Formula, Symmetry, Case, Theory, Remark, Result, experiment
AgCu₃Th₂, "P6/mmm, hexagonal", -, r2SCAN, -, E_form -0.1 eV per atom, -
AlAgGe₂S₄, "P2₁/c, monoclinic", substitutional gallium on the germanium site (Ga_{Ge}), "r2SCAN+rVV10, against HSE06's band edges", -, "EC − ED 1.26 eV; acceptor ionization energy 1.32 eV; min(ET − EV, EC − ET) for the deepest defect level 1.26 eV", -
InGa3Te4, Pm, -, HSE06, -, calculated band gap 1.6 eV, -
Pt₄Sc, "P4/m, tetragonal", -, r2SCAN, -, magnetic moment 0.0 μB per atom, -
Zr₃Sr₅F₂₂, "P2₁2₁2, orthorhombic", -, r2SCAN, -, bulk modulus B0 79 GPa, -
SnFeNb, "F-43m, cubic", -, r2SCAN, -, atomic volume 18 A^3/atom, -
Ti₆BS₁₃Cl, "R3, rhombohedral", -, HSE06+D3, -, calculated band gap 1.3 eV, -
ZnSi3C2N2, Pmn21, -, r2SCANh, -, E_form -0.5 eV per atom, -
Rh₈Lu₆O₂₁, "C2/c, monoclinic", -, r2SCAN, the magnetic order is undecided, magnetic moment 0.0 μB per atom, -
BiSb₃Te₆, "R3m, rhombohedral", -, r2SCAN+D4, -, E_form -0.2 eV per atom, -
MgSn5Si4Te12, P312, -, r2SCAN+rVV10, -, theoretical density 5.26 g/cc; decomposition energy (negative if stable) 55 meV/atom; atomization energy per atom 3.31 eV per atom, -
Na₇EuGa₆AlGe₅O₂₄B₂H₈, "P1, triclinic", -, r2SCAN, -, bulk modulus B0 51 GPa, -
Zn₂SeS, "P-4m2, tetragonal", -, r2SCAN+rVV10, -, calculated band gap 2.2 eV, -
Co₃MgB₂ (10-10) surface, "P6/mmm, hexagonal", NM calculation, r2SCAN, -, surface formation energy 2.5 J m-2, -
V₅MnNa₁₈Cl₃₆, "P2, monoclinic", -, "r2SCAN, harmonic", -, "min. optical phonon freq. at Γ (DFT-r2SCAN, neg. if imag.) 16 1/cm; r2SCAN frequency of the highest-lying Γ phonon before the LO-TO correction 328 1/cm; lowest wavenumber of the cell-doubling phonons calculated with r2SCAN (negative if imaginary) 15 1/cm; upper limit of the r2SCAN phonon spectrum 333 1/cm", -
HgBaS₂, "Pmc2₁, orthorhombic", -, r2SCAN+rVV10, -, theoretical density 6.01 g/cc; decomposition energy (negative if stable) -24 meV/atom; atomization energy per atom 3.68 eV per atom, density = 5.92 g/cm³ (measured density)
CsAs2S3, Pmmn, -, r2SCAN, -, calculated minimum vertical gap between the valence and conduction bands 2.21 eV, -
Hf₂₀SrS₁₂, "P2/m, monoclinic", -, r2SCAN, -, E_form -1.3 eV per atom, -
Sr2FeTiO6, P4/mmm, -, r2SCANh, -, theoretical density 5.40 g/cc; decomposition energy (negative if stable) 4 meV/atom, -
Ga₁₉B₅N₂₄, "P1, triclinic", NM calculation, r2SCAN, -, theoretical density 5.62 g/cc; atomization energy per atom 4.78 eV per atom, -
Pt₂Er (100) surface, "Fd-3m, cubic", -, r2SCAN, -, surface formation energy 1.6 J m-2, -
NiLuGe (101) surface, "Pnma, orthorhombic", -, r2SCAN, "on (101), nearest to Lu and Ni", final-state energy for CH₄ dissociation onto adjacent sites (r2SCAN) 0.27 eV, -
YCuO2, P63/mmc, face: (1 0 12), r2SCAN+U, -, Wulff-averaged surface energy 1.03 J m-2; Wulff shape flatness 1; Wulff shape elongation 1.66; E_f of a 5 nm nanoparticle -2.540 eV per atom, -
Mg5Tc2N8, Pm, compare: mixture, PBEsol, -, PBEsol equilibrium volume 13.62 A^3/atom; E_f (PBEsol) -0.514 eV per atom, -